| Compound | System | Theory | Remark | Result |
|---|---|---|---|---|
| elementary step NH$_3$* → NH$_2$* + H* on C$_6$H$_6$-covered Mo(110) with 1.7 preadsorbed C$_6$H$_6$ per nm² | 1.75 nm² cell | rev-vdW-DF2 | this method missed its lab check on clean surfaces' barriers; the clean surface's cell may differ in width | coverage-induced shift of the transition-state energy from its clean-surface value, both relative to the gas phase 0.15 eV |
| reactant complex of the gas-phase reaction MoH2Cp2 + C6H5OH → MoH(OC6H5)Cp2 + H2 | singlet; second reactant: a molecular model of a phenolic hydroxyl; surface modeled: an oxidised carbon mask, or a resist | PW6B95-D3(BJ)//ωB97X-D3(BJ) | not checked against measurements | H$_{rel}$ (298 K, separated reactants as zero) -35.4 kJ/mol |